DFT results

oxygen interstitial close to the amorphous HfO2/amorphous Al2O3 interface (5.8 Å into the amorphous HfO2 from interface 1, bonded to 3 Hf + 1 O at charge +2, bonded to 4 Hf at charge -2) was studied in r2SCAN meta-GGA (remark: one site in one model; the glass itself may hold the carrier; includes a wider rearrangement of the stack; the defect moves or rebonds away from this site; not converged with the cell's size; its depth differs with its charge; the same calculation in HSE06 missed its lab check), where its (0/-2) charge transition level above the VBM of amorphous HfO2 equals 0.48 eV.